Simulation summary

amorphous Ta50Si20N30 with one added Sn atom, seeded in the largest open-volume sites and relaxed, site-averaged | r2SCAN (remark: this method missed its lab check; a learned potential made the glass; an estimate, as the glass settled further at some sites; single hops understate the barrier to diffusion) | solution energy at the transition state of the lowest-barrier hop (bulk Sn reference): 3.71 eV
amorphous Ta2N with one added B atom, seeded in the largest open-volume sites and relaxed, site-averaged | r2SCAN (remark: this method missed its lab check; a learned potential made the glass; some hops end in hardly any well; an estimate, as the glass settled further at some sites; single hops understate the barrier to diffusion) | solution energy at the transition state of the lowest-barrier hop (bulk B reference): 0.84 eV
amorphous Ta40W35Si25 with one added Ge atom, seeded in the largest open-volume sites and relaxed, site-averaged | PBEsol on r²SCAN geometries (remark: the same calculation in r2SCAN missed its lab check; a learned potential made the glass; an estimate, as the glass settled further at some sites; the glass settled further at some sites; single hops understate the barrier to diffusion) | solution energy at the transition state of the lowest-barrier hop (bulk Ge reference): 1.95 eV
amorphous Ir45Ta55 with one added La atom, seeded in the largest open-volume sites and relaxed, site-averaged | r2SCAN (remark: not checked against measurements; a learned potential made the glass; other atoms move most in some hops; some hops end in hardly any well) | solution energy at the transition state of the lowest-barrier hop (bulk La reference): 4.28 eV
amorphous Ru72B28 with one added Au atom, seeded in the largest open-volume sites and relaxed, site-averaged | r2SCAN (remark: not checked against measurements; a learned potential made the glass; some hops end in hardly any well) | solution energy at the transition state of the lowest-barrier hop (bulk Au reference): 4.29 eV
amorphous Ti37Al27C36 with one added Pt atom, seeded in the largest open-volume sites and relaxed, site-averaged | PBEsol on r²SCAN geometries (remark: the same calculation in r2SCAN missed its lab check; a learned potential made the glass; an estimate, as the glass settled further at some sites; single hops understate the barrier to diffusion) | solution energy at the transition state of the lowest-barrier hop (bulk Pt reference): -0.65 eV
amorphous Pd80Si20 with one added Si atom, seeded in the largest open-volume sites and relaxed, site-averaged | r2SCAN (remark: not checked against measurements; a learned potential made the glass; some hops end in hardly any well) | solution energy at the transition state of the lowest-barrier hop (bulk Si reference): -0.53 eV
amorphous TiB2 with one added Zn atom, seeded in the largest open-volume sites and relaxed, site-averaged | r2SCAN (remark: this method missed its lab check; a learned potential made the glass; the glass settled further at some sites; an estimate, as the glass settled further at some sites; single hops understate the barrier to diffusion) | solution energy at the transition state of the lowest-barrier hop (bulk Zn reference): 2.23 eV
an extra Bi atom in amorphous TiB2, relaxed from the largest voids, mean over sites | PBEsol on r²SCAN geometries (remark: the same calculation in r2SCAN missed its lab check; a learned potential made the glass; the glass settled further at some sites; an estimate, as the glass settled further at some sites; single hops understate the barrier to diffusion) | solution energy at the transition state of the lowest-barrier hop (bulk Bi reference): 7.39 eV
amorphous Ta50Si20N30 with one added Hf atom, seeded in the largest open-volume sites and relaxed, site-averaged | RPBE on r²SCAN geometries (remark: the same calculation in r2SCAN missed its lab check; a learned potential made the glass; other atoms move most in some hops; an estimate, as the glass settled further at some sites; a lower path may be missing; single hops understate the barrier to diffusion) | solution energy at the transition state of the lowest-barrier hop (bulk Hf reference): 2.03 eV
amorphous Ni60Nb40 with one added Ag atom, seeded in the largest open-volume sites and relaxed, site-averaged | r2SCAN (remark: not checked against measurements; a learned potential made the glass; other atoms move most in some hops) | solution energy at the transition state of the lowest-barrier hop (bulk Ag reference): 3.15 eV
an extra Hf atom in amorphous W2C, relaxed from the largest voids, mean over sites | PBEsol on r²SCAN geometries (remark: the same calculation in r2SCAN missed its lab check; a learned potential made the glass; an estimate, as the glass settled further at some sites; the glass settled further at some sites; other atoms move most in some hops; single hops understate the barrier to diffusion) | solution energy at the transition state of the lowest-barrier hop (bulk Hf reference): 3.41 eV
amorphous NbN with one added Sb atom, seeded in the largest open-volume sites and relaxed, site-averaged | RPBE on r²SCAN geometries (remark: the same calculation in r2SCAN missed its lab check; a learned potential made the glass; other atoms move most in some hops; an estimate, as the glass settled further at some sites; the glass settled further at some sites; single hops understate the barrier to diffusion) | solution energy at the transition state of the lowest-barrier hop (bulk Sb reference): 4.12 eV
amorphous Ti37Al27C36 with one added Sb atom, seeded in the largest open-volume sites and relaxed, site-averaged | PBEsol on r²SCAN geometries (remark: the same calculation in r2SCAN missed its lab check; a learned potential made the glass; other atoms move most in some hops; an estimate, as the glass settled further at some sites; single hops understate the barrier to diffusion) | solution energy at the transition state of the lowest-barrier hop (bulk Sb reference): 2.71 eV
amorphous Ni50Ta50 with one added Hf atom, seeded in the largest open-volume sites and relaxed, site-averaged | PBEsol on r²SCAN geometries (remark: not checked against measurements; a learned potential made the glass; other atoms move most in some hops) | solution energy at the transition state of the lowest-barrier hop (bulk Hf reference): 2.08 eV
amorphous Ru70Ta30 with one added In atom, seeded in the largest open-volume sites and relaxed, site-averaged | PBEsol on r²SCAN geometries (remark: not checked against measurements; a learned potential made the glass; other atoms move most in some hops) | solution energy at the transition state of the lowest-barrier hop (bulk In reference): 2.39 eV